Computed values

LAK run on PtPd3Si4 (Cmc21) (remark: doubtful: it includes the strain energy of another functional's geometry) finished: E_form = -0.39 eV per atom
r2SCAN meta-GGA run on D023 hafnium trialuminide (I4/mmm, No. 139), substitutional tantalum on the hafnium site, 1/10 substitution finished: substitution energy = 0.68 eV
PET-MAD-S 1.6 (machine-learned potential) run on Ta2W2Mo (Fmm2), (010) surface, 4.6 Å film finished: surface energy σ = 2.96 J m⁻²
GGA-PBEsol run on ordered RuP₀.₅As₀.₅ (Pmn2₁, No. 31), (100) face, 6.4 Å thick film finished: surface energy σ = 1.67 J m⁻²
DFT-LDA run on S₂SeZn₃ (P3m1, No. 156), neutral vacant zinc site (next to 4 S), 24-site supercell finished: theoretical largest energy gap near the Fermi level = 1.667 eV, theoretical energy gap between occupied and unoccupied states = 0.000 eV
PBEsol+D3(BJ) run on AlGa₂In₃N₆ (Cm, No. 8) (remark: doubtful: it includes the strain energy of another functional's geometry) finished: enthalpy of mixing ΔH_mix from the P31m end members Ga₅AlN₆ and In₅AlN₆ = -0.115 meV/atom
GGA-PBE run on stannite-type Cu₂FeGeS₄, neutral vacant germanium site, 32-site supercell (remark: not the ground state) finished: DOS near EF (about ±0.4 eV) = 0.475 states/eV per atom, near-EF spin polarization = -0.53 %, total spin moment per cell = 14.67 μ_B, maximum local spin moment = 2.946 μ_B
PBE+D3 run on potassium iodide, film with its surfaces parallel to the (001) planes, about 10 Å thick, with cesium in place of the outermost potassium finished: theoretical electronic band gap = 3.46 eV
GGA-PBE run on Si₂Sn (P3̄m1, No. 164), (112̄0) face, 4.1 Å thick hydrogen-passivated film finished: valence band maximum below the vacuum level = 5.10 eV
GGA-PBE run on MoTi (P2₁/m, No. 11), (001) face, 10.1 Å thick film finished: DOS near EF (about ±0.2 eV) = 1.334 states/eV per atom
DFT-LDA run on ScNbSi2 (Pmn21), (010) surface, 6.9 Å film (remark: doubtful: it includes the strain energy of another functional's geometry) finished: surface energy σ = 2.03 J m⁻²
MACE-MPA-0 (machine-learned potential) run on MgZnSnSiO6 (R3) finished: K0 = 103 GPa